Crystal  Space group  Case  Functional  Remark  Result
non-polar orthorhombic (Pbcn) HfO2  -  clamped to the polar phase's (001) plane at 0% biaxial strain, in its own lowest orientation  r2SCAN+rVV10  -  effective coordination number of Hf 5.9; mean bond length of Hf 2.092 Å; effective coordination number of O 2.9; mean bond length of O 2.092 Å
MgO  Fm-3m  In on Mg's site  DFT-r2SCAN  -  Bader charge of the In atom (defect charge +1) 1.89 e
adsorbate-free CoSi2(111) cut to expose an intact Si-Co-Si sandwich layer  -  N atom (bonded to 2 C and Ta; N-C 1.46 Å, N-Ta 2.04 Å; one of 3 alike) of intact adsorbed Ta(NMe2)5, coverage 0.91 per nm²  PBEsol ΔSCF on r2SCAN+rVV10 geometries  not checked against measurements; at best metastable, as a reacted form is lower; the hole is probably overscreened in this small cell  core-level N 1s binding-energy shift (relative to N bonded to 2 C and Ta in gaseous Ta(NMe2)5, 1.44, 1.45 and 2.03 Å from its heavy neighbours, after adding the adsorbate-free surface's work function) 0.62 eV
two-atom system of uncharged Al and La in free space  -  lowest electronic state found, classical scattering by the repulsive part of the potential, by centre-of-mass energy  scalar-relativistic CCSD(T)  not checked against measurements  momentum-transfer cross section (at 100 eV) 4.55 Å²; momentum-transfer cross section (at 300 eV) 2.51 Å²; momentum-transfer cross section (at 1000 eV) 1.23 Å²
one excess H2O in molecular or dissociated (2 OH) form in a-InGaZnO4 with its density lowered to 5.53 g/cm³  -  at a site beside a void where it rests at charge 0 as two hydroxyls, with O bonded to In at 2.11 Å, In at 2.16 Å, and O bonded to Ga at 1.89 Å, Zn at 2.02 Å  HISS  a learned potential made the glass; not checked against measurements, and a related check on crystals missed; one site in one model  energy as two hydroxyls less that as the whole molecule -0.99 eV
fragmentation of adsorbed Al(C2H5)(CH3) into Al(C2H5) and CH3 adspecies on Al-terminated Al3Ta(110)  -  -  rev-vdW-DF2  this method missed its lab check; the saddle has no imaginary mode on a rigid slab  activation barrier from the adsorbed reactant 0.36 eV
H-covered Si(110)  -  reaction Si3H8(g) + H* → SiH3* + Si2H6(g) (exchange with a surface group; the molecule's Si atom gives one of its own H atoms to the leaving group, and takes the surface's) at a surface Si atom, 1.25 nm² cell  transition-state theory on ωB97M-V//r2SCAN+rVV10  not checked against measurements  log10 of the rate of crossing the barrier in s⁻¹ (from the gas at 1 Torr, per free site, 400 °C) -9.2; log10 of the rate of crossing the barrier in s⁻¹ (from the gas at 1 Torr, per free site, 600 °C) -6.8; log10 of the rate of crossing the barrier in s⁻¹ (from the gas at 1 Torr, per free site, 800 °C) -5.2; log10 of the rate of crossing the barrier in s⁻¹ (from the gas at 1 Torr, per free site, 1000 °C) -4.1; log10 of the rate constant of crossing the barrier in s⁻¹ (from the adsorbed state, 400 °C) -0.8; log10 of the rate constant of crossing the barrier in s⁻¹ (from the adsorbed state, 600 °C) 2.2
α-cristobalite SiO2(101) with 4.9 single silanols per nm²  -  adsorbed product of the step O-H* + WCl5 → O-WCl4* + HCl, coverage 0.61 per nm²  r2SCAN on r2SCAN+rVV10 geometries  the product may have lower forms  shift of the vacuum level by the adsorbate (relative to the adsorbate-free surface) 0.07 eV
amorphous Al2O3 with 7.2 OH per nm²  -  reaction SiHCl3 → SiHCl2* + Cl*, 1.11 nm² cell  rev-vdW-DF2//r2SCAN+rVV10  not checked against measurements; a product has no bond to the surface, and might desorb; one patch of a glass that a learned potential made; other bonds change too; the slab has a lower form  reaction energy (from the separated reactants to the adsorbed products) -0.87 eV
the gas-phase reaction TeMe(SiH3) → TeMe + SiH3  -  -  a collision-limit estimate on ωB97M-V//PBE0-D3(BJ)  not checked against measurements; spin-orbit coupling is treated only roughly  log10 of an upper bound on the high-pressure rate constant in s⁻¹ (200 °C) -10.5; log10 of an upper bound on the high-pressure rate constant in s⁻¹ (300 °C) -5.7; log10 of an upper bound on the high-pressure rate constant in s⁻¹ (400 °C) -2.2
bare Co(0001)  -  reaction Ru(tmm)(CO)3 → Ru(tmm)(CO)2* + CO* (Ru(tmm)(CO)3 = tricarbonyl(trimethylenemethane)ruthenium) at a full inhibitor layer of aniline (bound by aniline → C6H6N* + ½ H2; 2.0 per nm²), less one molecule per cell,, 1.47 nm² cell, gas at 10 Pa  transition-state theory on rev-vdW-DF2//r2SCAN+rVV10  not checked against measurements; from a constrained structure, not a true saddle; with estimated vibrations  log10 of the net rate per site in s⁻¹, ignoring competing reactions (150 °C) 4.2; log10 of the net rate per site in s⁻¹, ignoring competing reactions (250 °C) 4.2; log10 of the net rate per site in s⁻¹, ignoring competing reactions (350 °C) 4.1
CH3NCH2 surface species on NiSi(010) with Ni and Si in the outermost layer (axis lengths b < a < c)  -  -  rev-vdW-DF2  -  zero-point energy change on adsorption 0.08 eV; net Bader charge on the adsorbate -1.26 e; work function change on adsorption (one adsorbate per 1.16 nm²) -0.55 eV; highest harmonic wavenumber of the adsorbate 3003 cm-1
m-ZrO2(-111) hydroxylated with 4.5 bridging OH nm⁻²  -  tetrakis(dimethylamido)hafnium adsorbed on a full inhibitor layer of butanethiol (bound by BuSH + OH* → C4H9S* + H2O; 3.0 per nm²), less one molecule per cell,, 1.33 nm² cell  transition-state theory on optB88-vdW//r2SCAN+rVV10  not checked against measurements; with estimated vibrations  Arrhenius activation energy of molecular desorption (250 °C) 1.44 eV; log10 of the rate constant of molecular desorption in s⁻¹ (150 °C) 7.9; log10 of the rate constant of molecular desorption in s⁻¹ (250 °C) 11.2
elementary step RuHOF3* + H* → RuOF3* + H2* on Ru(0001)  -  -  harmonic transition-state theory on RPBE//rev-vdW-DF2  further bonds break past the saddle  log10 of the forward rate constant in s⁻¹ (200 °C, per site at unit coverages) 5.5; log10 of the forward rate constant in s⁻¹ (300 °C, per site at unit coverages) 7.1; log10 of the forward rate constant in s⁻¹ (400 °C, per site at unit coverages) 8.2; log10 of the backward rate constant in s⁻¹ (300 °C, per site at unit coverages) 7.4
wurtzite AlN  -  rhenium-for-aluminum substitution (ReAl)  DFT-HSE06  -  lowest stable charge -2 e
cubic BAs  F-43m  Cu on B's site, charge -2, no free-carrier scattering, 1e20 defects/cm³  PBEsol (partly with r2SCAN force constants) + T-matrix and Boltzmann transport  the same calculation in r2SCAN missed its lab check on dopants that give free carriers  reduction of the lattice thermal conductivity at 300 K 88 %; added thermal resistivity at 300 K 6.0 m K/kW
the reaction Ir(C2H4)(Cp)* → Ir(C2H4)* + (Cp)* on Al/Ir-terminated IrAl(110)  -  -  rev-vdW-DF2  this method puts whole depositions too far uphill  reaction energy (each species adsorbed separately) 0.20 eV
non-crystalline In-Ga oxide of metal composition In:Ga = 1:2  -  O atom (bonded to 2 In and 1 Ga; 3.65 Å from the defect) at interstitial H (charge -1; as H on metal; nearest metals In at 1.8 Å, In at 2.0 Å, Ga at 2.8 Å, In at 3.0 Å and In at 3.6 Å)  DFT-r2SCAN  not checked against measurements; a learned potential made the glass; usually not the lowest form at this charge; includes a lasting rearrangement of the glass; without the cell's charged background, about 0.2 eV higher per unit of positive charge; with the core hole its sign may differ  initial-state O 1s binding-energy shift (relative to its element's mean in the defect-free film) -0.67 eV; initial-state O 1s binding-energy shift (relative to the same atom without the defect) -0.09 eV
the gas-phase dissociative ionization e⁻ + ReOF5 → ReOF4 + F⁺ + 2 e⁻  -  -  PBE0-D3(BJ)//ωB97X-D3(BJ)  not checked against measurements  thermochemical threshold energy at 0 K 20.11 eV
two-atom system of uncharged Nb and Ag in free space  -  lowest electronic state found, head-on collision, by centre-of-mass energy  scalar-relativistic CCSD(T)  not checked against measurements  distance of closest approach (at 1 eV) 2.030 Å; distance of closest approach (at 3 eV) 1.901 Å; distance of closest approach (at 10 eV) 1.678 Å; distance of closest approach (at 30 eV) 1.431 Å; distance of closest approach (at 100 eV) 1.155 Å; distance of closest approach (at 300 eV) 0.920 Å
bare TiN(100)  -  reaction [C4H9S]* + MoCp2H2 → H* + [C4H9S]MoH(C5H5)2 (MoCp2H2 = bis(cyclopentadienyl)dihydridomolybdenum) at a full inhibitor layer of butanethiol (bound by BuSH → C4H9S* + ½ H2; 5.6 per nm²), 1.78 nm² cell, gas at 10 Pa  transition-state theory on r2SCAN+rVV10  not checked against measurements; from a constrained structure, not a true saddle; the reference layer relaxed to a lower form; with estimated vibrations  Arrhenius activation energy of the reaction from the adsorbed state (250 °C) 4.44 eV; log10 of the prefactor of the reaction from the adsorbed state in s⁻¹ (250 °C) 12.3; log10 of the rate constant of the reaction from the adsorbed state in s⁻¹ (250 °C) -30.5; log10 of the reaction probability per collision (250 °C) -44.9
nickel interstitial in amorphous CaMgSi2O6  -  charge +1, Fermi level at mid-gap, mean over cells' lowest sites  PBEsol on r2SCAN geometries  not checked against measurements; a learned potential made the glass  solution energy (against bulk Ni) 1.90 eV; solution energy (against a free Ni atom) -3.56 eV
gas-phase silylation reaction Ir(CH2CHCH2)(CO)3 + Si2H6 → Ir(SiH3)(CO)3 + SiH3CH2CHCH2  -  -  ωB97X-D3(BJ)  -  Ir-C distance (reacting bond in the first reactant) 2.13 Å; Ir-C Mayer bond order (reacting bond in the first reactant) 1.79; Hirshfeld charge on the Ir in the first reactant 0.07 e; Si-Si distance (reacting bond in the second reactant) 2.33 Å; Si-Si Mayer bond order (reacting bond in the second reactant) 0.95; Hirshfeld charge on the Si at the reaction site in the second reactant 0.2 e
(La, Al) co-substituted perovskite SrTiO3 (6 La on Sr sites and 6 Al on Ti sites per 8 formula units)  -  one quasi-random cell, stress-free, space group Ama2, pseudocubic axes a ≤ b ≤ c  DFT-PBEsol  not checked against measurements  lattice constant a 3.800 Å; lattice constant b 3.812 Å; lattice constant c 3.812 Å; volume per formula unit 55.22 Å³; mean bond angle at the anions that join octahedra 168.2 degrees; largest deviation of a cell angle from 90° 0.3 degrees